MACE-MPA-0 (machine-learned potential) predicts that PtFeRuV [Pmmm, orthorhombic] has a formation energy of -0.29 eV per atom.
DFT-PBEsol gives Ga₄B₃Sb₇ [R3, rhombohedral] a formation energy of 0.17 eV per atom.
PET-MAD-S 1.6 (machine-learned potential) predicts that Ga₄NP₂Sb [Pm, monoclinic] has a formation energy of -0.19 eV per atom.
WC predicts that Li2CaNb2O7 [I4/mmm] has a formation energy of -2.81 eV per atom.
LAK gives ZnSeO₄ (zinc selenate) [I4₁/a, tetragonal] (remark: doubtful: it includes the strain energy of another functional's geometry) a formation energy of -1.09 eV per atom. As measured, ZnSeO4 (phase not stated) has a formation enthalpy of -664.73 kJ/mol (298.15 K, solution calorimetry).
DFT-r2SCAN gives Hg₆MgS₇ [R3m, rhombohedral] a formation energy of -0.40 eV per atom.
TPSS predicts that Ta₂O₅ (ditantalum pentoxide) [I4/mmm, tetragonal] has a formation energy of -2.69 eV per atom. Measurements on Ta2O5 (phase not stated) find a formation enthalpy of -2100 kJ/mol (298 K).
DFT-PBEsol predicts that BiSn₄Au₅ [P3m1, trigonal] has a formation energy of -0.05 eV per atom.
DFT-r2SCAN gives NbZr₃CN₃ [Amm2, orthorhombic] a formation energy of -1.57 eV per atom.
DFT (LDA) predicts that SnH₃Cl [Cmc2₁, orthorhombic] (remark: doubtful: it includes the strain energy of another functional's geometry) has a formation energy of -0.19 eV per atom.
DFT-r2SCAN predicts that Al₂Fe₆N [P4/mmm, tetragonal] (remark: doubtful) has a formation energy of -0.15 eV per atom.
RPA@r2SCAN predicts that NbRuO4 [Cmmm] has a formation energy of -1.90 eV per atom.
rVV10 predicts that Pd₆In₂B [Fm3̄m, cubic] (remark: doubtful: it includes the strain energy of another functional's geometry) has a formation energy of -0.41 eV per atom.
DFT-PBEsol gives Ca4N2Se [Cmcm] a formation energy of -1.21 eV per atom.
PET-MAD-S 1.6 (machine-learned potential) gives Mo₃SnSSe₇ [Pm, monoclinic] (remark: doubtful: it includes the strain energy of another functional's geometry) a formation energy of -0.49 eV per atom.
DFT-PBEsol gives FeCoSn4 [I422] a formation energy of -0.09 eV per atom.
SevenNet-l3i5 (machine-learned potential) predicts that ordered Hf₀.₅Zr₀.₅TiVRu [P4̄m2, tetragonal] (remark: not the ground state) has a formation energy of -0.32 eV per atom.
SOGGA predicts that Ni₂CrMn₅Mo₄ [C2/m, monoclinic] has a formation energy of -0.09 eV per atom.
DFT-r2SCAN gives ordered ScSn₀.₇₅Ge₀.₂₅ [Pmm2, orthorhombic] a formation energy of -0.70 eV per atom.
r2SCAN+D4 gives C₁₀H₄Sb₂S₂ [P2₁/c, monoclinic] a formation energy of 0.41 eV per atom.
OFR2 gives Al₂Ga₅As₄Sb₃ [R3m, rhombohedral] (remark: doubtful: it includes the strain energy of another functional's geometry) a formation energy of -0.29 eV per atom.
MACE-MPA-0 (machine-learned potential) gives LiCd2GaSe4 [I-4] a formation energy of -0.78 eV per atom.
DFT-r2SCAN gives AgHfLaN [Cmcm, orthorhombic] a formation energy of -1.06 eV per atom.
MS-PBEl gives monoclinic CoGe [C2/m] (remark: doubtful: it includes the strain energy of another functional's geometry) a formation energy of -0.25 eV per atom.